Calculated properties

RbNa6BiO6 (R-3m) by DFT-r2SCAN -> electric field gradient (EFG) V_zz at rubidium nuclei -10.7 ×10²¹ V/m², Rb quadrupolar asymmetry parameter η_Q 0.00, unsigned quadrupole coupling constant (QCC) of Rb 34.5 MHz, highest-frequency Rb NQR line 17.2 MHz, electric field gradient (EFG) V_zz at sodium nuclei -1.85 ×10²¹ V/m², Na quadrupolar asymmetry parameter η_Q 0.91
Rb2KMnF6 (I4/m) by r2SCAN+U -> paramagnetic Curie–Weiss temperature 0.002 K
Th5Pb4 (P6_3/mcm) by DFT-r2SCAN -> Bader partial charge averaged over Th sites 1.14 e, Bader partial charge averaged over Pb sites -1.42 e
NiIr3 (Imm2) by DFT-r2SCAN -> CIE L* 86, redness (a*) 1, b* coordinate in CIELAB colour space 1, CIE 1976 a,b chroma 1